Within r²SCAN, an O atom (bonded to 1 Ga and 2 Zn; 2.94 Å from the defect) at interstitial H (charge -1; as a hydroxyl; nearest metals Ga at 2.3 Å, Zn at 2.5 Å, Zn at 3.0 Å, In at 3.2 Å and Zn at 3.4 Å) in amorphous phase of In-Ga-Zn-O with 1:3:2 cation stoichiometry (remark: not checked against measurements; a learned potential made the glass; metals trap two of the electrons, and in HSE06 such forms are almost never as stable as charge +1; without the cell's charged background, about 0.2 eV higher per unit of positive charge; with the core hole its sign may differ) is found to have an O 1s XPS binding energy shift (initial-state approximation) referenced to the mean of all O sites in the defect-free film of -0.17 eV and an initial-state oxygen 1s core-electron binding energy minus that of the same atom without the defect of 0.06 eV.